Computed values

Formula & Space group & System & Method & Remark & Result \\
\hline
RbGe₃VO₉ & P-6c2, no. 188 & - & PBE+U & - & enthalpy of formation -2.16 eV atom⁻¹ \\
YSc₂Ga₂N₅ & R-3m, no. 166 & - & PET-OMat-S (machine-learned potential) & - & C44 63.19 GPa \\
SrAl₂ZrO₆ & P4/mmm, no. 123 & - & DFT-PBEsol & - & effective mass of electrons 0.59 m0 \\
GeSc₂Te₄ & I-4m2, no. 119 & - & DFT-PBEsol & - & D_calc 5.735 g/cm3; avg. NN distance r_NN 2.880 angstrom; lattice constant a 5.816 angstrom; c lattice constant 11.52 angstrom; mean distance d_avg of the 6 nearest atoms from the Sc site 2.897 angstrom \\
ordered Ga₀.₇₅Al₀.₂₅Sb & R3m, no. 160 & - & DFT-PBE & - & theoretical energy band gap 0.23 eV \\
cubic potassium bismuthide & - & - & DFT-PBEsol & doubtful: the gap is so narrow that the bands may be inverted & effective mass of electrons 0.04 m0 \\
ZnCu₂ & I4/mmm, no. 139 & biaxial ε_∥ = +2%, (001) plane & DFT-PBE & - & cell volume per atom 12.7 Å^3/atom \\
ScInN2 & P4/mmm & at 6 GPa & DFT (LDA) & - & cell volume per atom 11.2 Å^3/atom \\